First-principles data

Crystal, Space group, Theory, Remark, Enthalpy of mixing ΔH_mix from the I-42d end members AgInTe2 and AgAlTe2 [meV per atom]
Ag2AlInTe4, I-4, r2SCAN+rVV10, doubtful: it includes the strain energy of another functional's geometry, 0.396